Calculations on Pd4PbSi (Pmmn) (on the lattice of Pd4GeSi) with PBE yield an electronic density of states near the Fermi level (within about 0.4 eV) of 0.416 states/eV per atom.